DFT results

Within HSE06 on r²SCAN geometries, an O atom (neighbours Ga at 1.98 Å (which has 5 O), Zn at 2.01 Å (4 O), In at 2.11 Å (5 O), In at 2.53 Å (6 O); 2.36 Å from the defect) at interstitial H (charge 0; as H on metal; nearest metals Zn at 1.7 Å, Ga at 2.4 Å, In at 2.7 Å, Zn at 2.8 Å and Ga at 2.9 Å) in amorphous InGaZnO4 (remark: a learned potential made the glass; the structure isn't a minimum in HSE06; this form is never the stable one in HSE06) is found to have an isotropic ¹⁷O hyperfine coupling of -62.0 MHz, a principal ¹⁷O hyperfine value (smallest in size) of -34.0 MHz, a principal ¹⁷O hyperfine value (middle in size) of -34.0 MHz and a principal ¹⁷O hyperfine value (largest in size) of -117 MHz. Within LAK on r²SCAN geometries, an O atom (neighbours Zn at 1.92 Å (which has 5 O), In at 2.09 Å (6 O), In at 2.14 Å (5 O), Zn at 2.14 Å (5 O); 2.5 Å from the defect) at interstitial H (charge 0; as H on metal; nearest metals Zn at 1.7 Å, In at 2.2 Å, Zn at 2.3 Å, Zn at 2.7 Å and In at 3.2 Å) in amorphous In-Zn-O with In:Zn = 1:2 (remark: a learned potential made the glass; the structure isn't a minimum in HSE06; this form is never the stable one in HSE06) is found to have an isotropic ¹⁷O hyperfine coupling of -12.8 MHz, a principal ¹⁷O hyperfine value (smallest in size) of 1.7 MHz, a principal ¹⁷O hyperfine value (middle in size) of 1.7 MHz and a principal ¹⁷O hyperfine value (largest in size) of -41.9 MHz. Within HSE06 on r²SCAN geometries, an O atom (neighbours Zn at 1.94 Å (which has 4 O), Zn at 1.98 Å (4 O), Zn at 1.98 Å (4 O), Zn at 2.07 Å (4 O); 2.52 Å from the defect) at interstitial H (charge 0; as H on metal; nearest metals Zn at 1.7 Å, Zn at 1.8 Å, Zn at 2.1 Å, Zn at 3.5 Å and Ga at 3.5 Å) in amorphous In-Ga-Zn oxide (In:Ga:Zn = 2:1:3) (remark: a learned potential made the glass; the structure isn't a minimum in HSE06; this form is never the stable one in HSE06) is found to have an isotropic ¹⁷O hyperfine coupling of -10.4 MHz, a principal ¹⁷O hyperfine value (smallest in size) of 15.7 MHz, a principal ¹⁷O hyperfine value (middle in size) of 16.0 MHz and a principal ¹⁷O hyperfine value (largest in size) of -62.9 MHz. Within r²SCAN, an O atom (neighbours Zn at 1.93 Å (which has 3 O), Zn at 1.96 Å (4 O), In at 2.08 Å (6 O), Zn at 2.25 Å (5 O); 3.24 Å from the defect) at an O vacancy (charge +1; the missing O was bonded to 4 Zn; nearest metals Zn at 1.9 Å, Zn at 1.9 Å, Zn at 2.7 Å, Zn at 2.7 Å and Zn at 3.4 Å) in amorphous In-Ga-Zn-O (In:Ga:Zn = 1:1:4) (remark: not checked against measurements; a learned potential made the glass; it may ionize in a larger cell; this form is never the stable one in HSE06) is found to have an isotropic ¹⁷O hyperfine coupling of -29.8 MHz, a principal ¹⁷O hyperfine value (smallest in size) of -23.2 MHz, a principal ¹⁷O hyperfine value (middle in size) of -23.4 MHz and a principal ¹⁷O hyperfine value (largest in size) of -42.7 MHz. Within HSE06 on r²SCAN geometries, an O atom (neighbours In at 2.08 Å (which has 5 O), In at 2.13 Å (4 O), In at 2.23 Å (6 O); 3.17 Å from the defect) at an O vacancy (charge +1; the missing O was bonded to 1 In and 2 Ga; nearest metals Ga at 1.7 Å, In at 2.1 Å, Ga at 2.5 Å, In at 3.1 Å and Ga at 3.6 Å) in amorphous In-Ga-O with In:Ga = 1:2 (remark: not checked against measurements; a learned potential made the glass; this form is never the stable one in HSE06) is found to have an isotropic ¹⁷O hyperfine coupling of -21.3 MHz, a principal ¹⁷O hyperfine value (smallest in size) of -11.9 MHz, a principal ¹⁷O hyperfine value (middle in size) of -12.2 MHz and a principal ¹⁷O hyperfine value (largest in size) of -39.7 MHz. Within r²SCAN, an O atom (neighbours Ga at 1.87 Å (which has 4 O), In at 2.11 Å (3 O), In at 2.17 Å (5 O); 3.24 Å from the defect) at an O vacancy (charge +1; the missing O was bonded to 1 In and 2 Ga; nearest metals In at 1.6 Å, Ga at 2.6 Å, Ga at 3.1 Å, Zn at 3.3 Å and Ga at 3.4 Å) in amorphous In-Ga-Zn oxide (In:Ga:Zn = 1:4:1) (remark: not checked against measurements; a learned potential made the glass; this form is never the stable one in HSE06) is found to have an isotropic ¹⁷O hyperfine coupling of -60.3 MHz, a principal ¹⁷O hyperfine value (smallest in size) of -52.0 MHz, a principal ¹⁷O hyperfine value (middle in size) of -52.5 MHz and a principal ¹⁷O hyperfine value (largest in size) of -76.5 MHz. An O atom (neighbours Ga at 1.86 Å (which has 3 O), Ga at 1.86 Å (5 O), Ga at 2.00 Å (6 O); 2.69 Å from the defect) at an O vacancy (charge +1; the missing O was bonded to 3 Ga; nearest metals Ga at 1.7 Å, Ga at 1.9 Å, Ga at 2.1 Å, Ga at 2.8 Å and Zn at 3.1 Å) in amorphous Ga-Zn-O with Ga:Zn = 5:1 was studied in HSE06 on r²SCAN geometries (remark: not checked against measurements; a learned potential made the glass; this form is never the stable one in HSE06), where its isotropic ¹⁷O hyperfine coupling equals -53.7 MHz, its principal ¹⁷O hyperfine value (smallest in size) equals -46.7 MHz, its principal ¹⁷O hyperfine value (middle in size) equals -47.1 MHz and its principal ¹⁷O hyperfine value (largest in size) equals -67.3 MHz. An O atom (neighbours Ga at 1.82 Å (which has 3 O), Zn at 1.89 Å (4 O), Ga at 1.95 Å (5 O); 3.1 Å from the defect) at an O vacancy holding one H (charge 0; as H on metal; the missing O was bonded to 3 Ga; nearest metals Ga at 1.7 Å, Ga at 1.7 Å, Ga at 2.0 Å, Ga at 3.3 Å and Zn at 3.4 Å) in amorphous Ga-Zn oxide (Ga:Zn = 2:1) was studied in LAK on r²SCAN geometries (remark: not checked against measurements; a learned potential made the glass; this form is never the stable one in HSE06), where its isotropic ¹⁷O hyperfine coupling equals -65.1 MHz, its principal ¹⁷O hyperfine value (smallest in size) equals -49.8 MHz, its principal ¹⁷O hyperfine value (middle in size) equals -50.3 MHz and its principal ¹⁷O hyperfine value (largest in size) equals -95.3 MHz. Within HSE06 on r²SCAN geometries, an O atom (neighbours Ga at 1.86 Å (which has 3 O), Zn at 1.98 Å (4 O), Zn at 2.14 Å (4 O), Zn at 2.22 Å (4 O); 2.78 Å from the defect) at an O vacancy (charge +1; the missing O was bonded to 1 Ga and 2 Zn; nearest metals Ga at 1.7 Å, Zn at 1.9 Å, Zn at 2.3 Å, Zn at 3.3 Å and Zn at 3.6 Å) in amorphous Ga-Zn-O with Ga:Zn = 1:5 (remark: not checked against measurements; a learned potential made the glass; the structure isn't a minimum in HSE06; this form is never the stable one in HSE06) is found to have an isotropic ¹⁷O hyperfine coupling of -34.8 MHz, a principal ¹⁷O hyperfine value (smallest in size) of -22.9 MHz, a principal ¹⁷O hyperfine value (middle in size) of -23.2 MHz and a principal ¹⁷O hyperfine value (largest in size) of -58.2 MHz. An O atom (neighbours Zn at 1.98 Å (which has 4 O), Zn at 2.02 Å (4 O), Zn at 2.13 Å (4 O), In at 2.15 Å (6 O); 2.47 Å from the defect) at interstitial H (charge 0; as H on metal; nearest metals Zn at 1.7 Å, In at 2.1 Å, Zn at 2.4 Å, Zn at 2.9 Å and In at 3.0 Å) in amorphous In-Zn-O with In:Zn = 1:1 was studied in LAK on r²SCAN geometries (remark: a learned potential made the glass; the structure isn't a minimum in HSE06; this form is never the stable one in HSE06), where its isotropic ¹⁷O hyperfine coupling equals -31.1 MHz, its principal ¹⁷O hyperfine value (smallest in size) equals -11.8 MHz, its principal ¹⁷O hyperfine value (middle in size) equals -12.1 MHz and its principal ¹⁷O hyperfine value (largest in size) equals -69.4 MHz. Within r²SCAN, an O atom (neighbours Zn at 1.92 Å (which has 4 O), In at 2.05 Å (6 O), Zn at 2.11 Å (4 O), In at 2.22 Å (6 O); 2.54 Å from the defect) at interstitial H (charge 0; as H on metal; nearest metals Zn at 1.7 Å, In at 2.3 Å, In at 2.5 Å, In at 3.1 Å and Zn at 3.2 Å) in amorphous In-Ga-Zn-O (In:Ga:Zn = 5:1:6) (remark: a learned potential made the glass; the structure isn't a minimum in HSE06; this form is never the stable one in HSE06) is found to have an isotropic ¹⁷O hyperfine coupling of -20.1 MHz, a principal ¹⁷O hyperfine value (smallest in size) of -3.1 MHz, a principal ¹⁷O hyperfine value (middle in size) of -3.4 MHz and a principal ¹⁷O hyperfine value (largest in size) of -53.6 MHz. An O atom (neighbours Zn at 1.93 Å (which has 4 O), In at 2.11 Å (5 O), In at 2.14 Å (5 O); H at 2.25 Å; 2.25 Å from the defect) at interstitial H (charge 0; as H on metal; nearest metals Zn at 1.7 Å, In at 2.5 Å, In at 2.7 Å, Zn at 2.9 Å and In at 3.1 Å) in amorphous In-Ga-Zn-O (In:Ga:Zn = 4:1:1) was studied in LAK on r²SCAN geometries (remark: a learned potential made the glass; the structure isn't a minimum in HSE06; this form is never the stable one in HSE06), where its isotropic ¹⁷O hyperfine coupling equals -59.0 MHz, its principal ¹⁷O hyperfine value (smallest in size) equals -29.0 MHz, its principal ¹⁷O hyperfine value (middle in size) equals -30.0 MHz and its principal ¹⁷O hyperfine value (largest in size) equals -120 MHz. An O atom (neighbours In at 2.14 Å (which has 5 O), In at 2.14 Å (5 O), In at 2.22 Å (5 O); 2.38 Å from the defect) at an O vacancy (charge +1; the missing O was bonded to 4 In; nearest metals In at 1.9 Å, In at 2.2 Å, In at 2.2 Å, In at 2.7 Å and In at 4.0 Å) in amorphous form of In2O3 was studied in HSE06 on r²SCAN geometries (remark: not checked against measurements; a learned potential made the glass; it may ionize in a larger cell; this form is never the stable one in HSE06), where its isotropic ¹⁷O hyperfine coupling equals -29.3 MHz, its principal ¹⁷O hyperfine value (smallest in size) equals -20.9 MHz, its principal ¹⁷O hyperfine value (middle in size) equals -21.4 MHz and its principal ¹⁷O hyperfine value (largest in size) equals -45.6 MHz. An O atom (neighbours Ga at 1.84 Å (which has 4 O), In at 2.12 Å (4 O), In at 2.24 Å (6 O); 3.26 Å from the defect) at an O vacancy (charge +1; the missing O was bonded to 2 In and 1 Ga; nearest metals In at 1.7 Å, Ga at 1.8 Å, In at 2.5 Å, Ga at 2.9 Å and Zn at 3.0 Å) in amorphous In-Ga-Zn oxide (In:Ga:Zn = 2:3:1) was studied in r²SCAN (remark: not checked against measurements; a learned potential made the glass; this form is never the stable one in HSE06), where its isotropic ¹⁷O hyperfine coupling equals -45.4 MHz, its principal ¹⁷O hyperfine value (smallest in size) equals -30.9 MHz, its principal ¹⁷O hyperfine value (middle in size) equals -30.9 MHz and its principal ¹⁷O hyperfine value (largest in size) equals -74.4 MHz. Within HSE06 on r²SCAN geometries, an O atom (neighbours Ga at 1.97 Å (which has 5 O), In at 2.09 Å (6 O), In at 2.10 Å (5 O); 3.15 Å from the defect) at an O vacancy (charge +1; the missing O was bonded to 3 In; nearest metals In at 1.9 Å, In at 2.1 Å, In at 2.3 Å, In at 3.4 Å and In at 3.4 Å) in amorphous In-Ga-O with In:Ga = 2:1 (remark: not checked against measurements; a learned potential made the glass; this form is never the stable one in HSE06) is found to have an isotropic ¹⁷O hyperfine coupling of -55.6 MHz, a principal ¹⁷O hyperfine value (smallest in size) of -42.0 MHz, a principal ¹⁷O hyperfine value (middle in size) of -42.6 MHz and a principal ¹⁷O hyperfine value (largest in size) of -82.1 MHz. An O atom (neighbours Ga at 1.86 Å (which has 3 O), Ga at 1.86 Å (4 O), Ga at 2.18 Å (4 O); 2.16 Å from the defect) at an O vacancy (charge +1; the missing O was bonded to 3 Ga; nearest metals Ga at 1.2 Å, Ga at 1.8 Å, Ga at 3.3 Å, Ga at 3.6 Å and Ga at 3.6 Å) in amorphous In-Ga oxide (In:Ga = 1:5) was studied in HSE06 on r²SCAN geometries (remark: not checked against measurements; a learned potential made the glass; this form is never the stable one in HSE06), where its isotropic ¹⁷O hyperfine coupling equals -233 MHz, its principal ¹⁷O hyperfine value (smallest in size) equals -215 MHz, its principal ¹⁷O hyperfine value (middle in size) equals -215 MHz and its principal ¹⁷O hyperfine value (largest in size) equals -268 MHz.